First-principles data

Task: estimate the r2SCAN result for interstitial-mechanism diffusion of N along the Σ3 (112)/[1-10] symmetric tilt grain boundary of RhAl (CsCl type) (remark: not checked against measurements).
Answer: segregation energy from the same defect in bulk RhAl (negative if bound) -2.07 eV